{"compound": "Sr2V0.267Fe0.733O4", "space_group": "I4/mmm", "system": "random alloy", "method": "r2SCAN+U", "average V–O nearest-neighbor distance [angstrom]": 1.89, "average Fe–O nearest-neighbor distance [angstrom]": 1.96}
{"compound": "strontium hexafluorozirconate", "space_group": "Cmme, orthorhombic", "system": "La-for-Sr substitution (La_Sr), at the defect's most favorable μ limit", "method": "r2SCAN with HSE06 band edges", "remark": "further charges may be stable", "defect formation energy at mid-gap [eV]": -2.17}
{"compound": "chromium antimony triselenide", "space_group": "Pnma, orthorhombic", "system": "(100) facet, Sb-terminated, with Se, Se, Cr and 2 Se beneath, from the bulk band edges", "method": "hybrid DFT (HSE06)", "conduction band minimum below the vacuum level [eV]": 2.87}
{"compound": "AgGaSiS4", "space_group": "I-4", "system": "S vacancy", "method": "DD-RSH-CAM", "(+2/0) defect level above the top of the valence band [eV]": 1.41, "(+2/0) defect level below the bottom of the conduction band [eV]": 2.87, "(0/-1) defect level above the top of the valence band [eV]": 2.68, "(0/-1) defect level below the bottom of the conduction band [eV]": 1.59, "(-1/-2) defect level above the top of the valence band [eV]": 3.35, "(-1/-2) defect level below the bottom of the conduction band [eV]": 0.93}